* AgPd2V [#123], platinum dopant on a palladium site (Pt_Pd), 1 out of 16: r2SCAN+SOC substitution energy -0.48 eV
* Ti3C2O [C2/m]: HSEsol DOS within ~0.4 eV of EF 0.248 states/eV per atom